Calculations on tetragonal ordered AgBr0.75I0.25 (I-42m) with DFT-PBEsol yield an E_form of -0.37 eV atom⁻¹.
Calculations on Na2AcYSe4 (P2/m) with optB86b-vdW yield an E_form of -1.74 eV atom⁻¹.
With MACE-MPA-0 (machine-learned potential), we obtain for tetragonal AgRhW2 (I4/mmm) an E_form of 0.36 eV atom⁻¹.
With AM05, we obtain for Zr2CoRh (P4/mmm) an E_form of -0.51 eV atom⁻¹.
Calculations on monoclinic ordered Mg0.5Hg0.5Te (C2/m) with r2SCAN-L yield an E_form of -0.46 eV atom⁻¹.
With DFT-PBEsol, we obtain for MgZn3S4 (P-4m2) an E_form of -0.97 eV atom⁻¹.
Calculations on CaCd2Zn2Te5 (Imm2) with PET-OMat-S (machine-learned potential) yield an E_form of -0.63 eV atom⁻¹.
With LAK, we obtain for orthorhombic OSnTi2 (Cmmm) an E_form of -1.20 eV atom⁻¹.
With rev-vdW-DF2, we obtain for trigonal ordered Hf0.25Zr0.75Se1.5Te0.5 (P3m1) (remark: doubtful: it includes the strain energy of another functional's geometry) an E_form of -1.23 eV atom⁻¹.
Calculations on tetragonal B3N4Sb (P-4m2) with r2SCAN+D3(BJ) yield an E_form of -0.44 eV atom⁻¹.
With DFT-HSE06, we obtain for monoclinic CaGa2O4 (P2_1) an E_form of -2.31 eV atom⁻¹.
Calculations on Ti2ZnGe3 (Amm2) with DFT-HSE06 yield an E_form of -0.41 eV atom⁻¹.
With HSE06+D3(BJ), we obtain for rhombohedral AlTe (R-3m) (remark: doubtful: it includes the strain energy of another functional's geometry) an E_form of -0.38 eV atom⁻¹.
With LAK, we obtain for trigonal Al3GaN3Sb (P3m1) (remark: doubtful: it includes the strain energy of another functional's geometry) an E_form of -0.99 eV atom⁻¹.
With DFT-r2SCAN, we obtain for Mg2ScTi3C2Sn2 (Fmmm) an E_form of -0.51 eV atom⁻¹.
With MACE-MPA-0 (machine-learned potential), we obtain for monoclinic MnPt10W (C2/m) (remark: not the ground state) an E_form of -0.25 eV atom⁻¹.
Calculations on tetragonal C2CuNa (P4/mmm) with r2SCAN+D4 yield an E_form of 0.27 eV atom⁻¹.
Calculations on monoclinic Li2O4Rb2Sn (C2/m) with optB88-vdW yield an E_form of -1.95 eV atom⁻¹.
Calculations on rhombohedral Mg4Se2SnTe3 (R3m) with DFT-HSE06 yield an E_form of -0.95 eV atom⁻¹.
With DFT-HSE06, we obtain for SrAg5 (P6/mmm) an E_form of -0.17 eV atom⁻¹.
In experiments on AlKO2 (Pbca), the formation enthalpy is -2.956 eV/atom (298 K). With DFT-PBEsol, we obtain for trigonal AlKO2 (P-3m1) an E_form of -2.42 eV atom⁻¹.
Calculations on trigonal AlNi2Ru3 (P3m1) with RPA@r2SCAN yield an E_form of -0.08 eV atom⁻¹.
With DFT-HSE06, we obtain for Pd4CuAuSn4 (C2/m) an E_form of -0.49 eV atom⁻¹.
Calculations on ScInN2 (Pmmn) with DFT-r2SCAN yield an E_form of -1.05 eV atom⁻¹.
With vdW-DF-C09, we obtain for orthorhombic Ba2Ga3Sn (Pmm2) (remark: doubtful: it includes the strain energy of another functional's geometry) an E_form of -0.64 eV atom⁻¹.
With DFT-PBEsol, we obtain for trigonal FePo6Sc5 (P-31m) (remark: not the ground state) an E_form of -0.64 eV atom⁻¹.
Calculations on trigonal Ga3Mg3O14Si2Ta (P321) with DFT-PBEsol yield an E_form of -2.50 eV atom⁻¹.
Calculations on hexagonal AgC2SbTi4 (P-6m2) with DFT-HSE06 (remark: doubtful: it includes the strain energy of another functional's geometry) yield an E_form of -0.66 eV atom⁻¹.
With DFT-HSE06, we obtain for cubic AgCa2In (Fm-3m) an E_form of -0.37 eV atom⁻¹.
Calculations on cubic CuInPdTi (F-43m) with RPA@r2SCAN yield an E_form of -0.43 eV atom⁻¹.
With DFT-r2SCAN, we obtain for cubic Au6BSn2 (Fm-3m) an E_form of 0.18 eV atom⁻¹.
With WC, we obtain for rhombohedral Ir3P4RhS4 (R3) (remark: doubtful: it includes the strain energy of another functional's geometry) an E_form of -0.84 eV atom⁻¹.